## BiCdO3 (R3)
r2SCAN results
electron density of states mass: 2.3 m_e
effective density of conduction states at 300 K: 8.6e+19 per cm³
distance to the next conduction band: 2.37 eV
hole mass: 3.1 m_e
hole density of states mass: 9.9 m_e
effective density of valence states at 300 K: 7.9e+20 per cm³

## C$_6$H$_{14}$Cl$_4$N$_4$ (Pnnm)
r²SCAN+rVV10 results
electron density of states mass: 16 m_e
effective density of conduction states at 300 K: 1.6e+21 per cm³
distance to the next conduction band: 0.00 eV
hole mass: 9.0 m_e
hole density of states mass: 17 m_e
effective density of valence states at 300 K: 1.8e+21 per cm³

## Gd$_3$FeAlS$_7$ (gadolinium iron aluminum sulfide) (P6$_3$)
r2SCAN results
electron density of states mass: 7.0 m_e
effective density of conduction states at 300 K: 4.6e+20 per cm³
distance to the next conduction band of its spin: 0.19 eV
distance to the conduction bottom of the other spin: 0.00 eV
hole mass: 4.1 m_e
hole density of states mass: 3.6 m_e

## Li2Sr2PuN4 (C2/m)
r2SCAN results
electron density of states mass: 6.3 m_e
effective density of conduction states at 300 K: 4e+20 per cm³
distance to the next conduction band of its spin: 0.32 eV
hole mass: 1.2 m_e
hole density of states mass: 7.1 m_e
effective density of valence states at 300 K: 4.8e+20 per cm³

## PbCd$_2$F$_6$ (lead cadmium fluoride) (C2/m)
r2SCAN results
electron density of states mass: 0.76 m_e
effective density of conduction states at 300 K: 1.7e+19 per cm³
distance to the next conduction band: 1.82 eV
hole mass: 1.8 m_e
hole density of states mass: 4.8 m_e
effective density of valence states at 300 K: 2.6e+20 per cm³

## C$_7$H$_{16}$B$_9$N (Cc)
r²SCAN+rVV10 results
electron density of states mass: 10 m_e
effective density of conduction states at 300 K: 8e+20 per cm³
distance to the next conduction band: 0.00 eV
hole mass: 15 m_e
hole density of states mass: 12 m_e
effective density of valence states at 300 K: 1e+21 per cm³

## Br1 Sb2 Se1 (R$\bar{3}$m)
r²SCAN+rVV10 results
electron density of states mass: 0.22 m_e
effective density of conduction states at 300 K: 2.6e+18 per cm³
distance to the next conduction band: 0.41 eV
hole mass: 0.40 m_e
hole density of states mass: 1.2 m_e
effective density of valence states at 300 K: 3.2e+19 per cm³

## As1 Ca3 Sb1 (Cmce)
r²SCAN+rVV10 results
electron density of states mass: 0.18 m_e
effective density of conduction states at 300 K: 2e+18 per cm³
distance to the next conduction band: 1.08 eV
hole mass: 0.59 m_e
hole density of states mass: 0.96 m_e
effective density of valence states at 300 K: 2.3e+19 per cm³

## Li$_3$HoEr$_2$Te$_6$ (lithium holmium erbium telluride) (C2/m)
r²SCAN+rVV10 results
electron density of states mass: 1.1 m_e
effective density of conduction states at 300 K: 2.8e+19 per cm³
distance to the next conduction band: 0.40 eV
hole mass: 0.58 m_e
hole density of states mass: 2.0 m_e
effective density of valence states at 300 K: 7e+19 per cm³

## ordered Rb$_{0.8}$Na$_{0.2}$H (R$\bar{3}$m)
r2SCAN results
electron density of states mass: 1.3 m_e
effective density of conduction states at 300 K: 3.8e+19 per cm³
distance to the next conduction band: 0.24 eV
hole mass: 1.9 m_e
hole density of states mass: 3.8 m_e
effective density of valence states at 300 K: 1.8e+20 per cm³

## RbAgNiF$_6$ (rubidium silver nickel fluoride) (P312)
r²SCAN+U results
electron density of states mass: 9.8 m_e
effective density of conduction states at 300 K: 7.7e+20 per cm³
distance to the next conduction band of its spin: 0.10 eV
distance to the conduction bottom of the other spin: 4.23 eV
hole mass: 41 m_e
hole density of states mass: 17 m_e

## CaPb$_2$SnS$_4$ (calcium lead tin sulfide) (P2/m)
r²SCAN+rVV10 results
electron density of states mass: 0.21 m_e
effective density of conduction states at 300 K: 2.4e+18 per cm³
distance to the next conduction band: 0.23 eV
hole mass: 0.098 m_e
hole density of states mass: 0.090 m_e
effective density of valence states at 300 K: 6.8e+17 per cm³

## AgBi2RuO6 (R3)
r2SCAN results
electron density of states mass: 3.6 m_e
effective density of conduction states at 300 K: 1.7e+20 per cm³
distance to the next conduction band of its spin: 0.23 eV
hole mass: 3.6 m_e
hole density of states mass: 6.0 m_e
effective density of valence states at 300 K: 3.7e+20 per cm³

## As1 Ba1 Na3 Sb2 Sr2 (Amm2)
r²SCAN+rVV10 results
electron density of states mass: 0.42 m_e
effective density of conduction states at 300 K: 6.9e+18 per cm³
distance to the next conduction band: 0.16 eV
hole mass: 0.40 m_e
hole density of states mass: 0.68 m_e
effective density of valence states at 300 K: 1.4e+19 per cm³

## Tl$_3$Bi$_3$NpS$_8$ (thallium bismuth neptunium sulfide) (R$\bar{3}$m)
r²SCAN+rVV10 results
electron density of states mass: 0.22 m_e
effective density of conduction states at 300 K: 2.6e+18 per cm³
distance to the next conduction band of its spin: 0.36 eV
hole mass: 0.48 m_e
hole density of states mass: 0.44 m_e
effective density of valence states at 300 K: 7.2e+18 per cm³

## InGaTe$_3$ (indium gallium telluride) (P2$_1$/c)
r²SCAN+rVV10 results
electron density of states mass: 0.76 m_e
effective density of conduction states at 300 K: 1.7e+19 per cm³
distance to the next conduction band: 0.48 eV
hole mass: 0.72 m_e
hole density of states mass: 1.5 m_e
effective density of valence states at 300 K: 4.8e+19 per cm³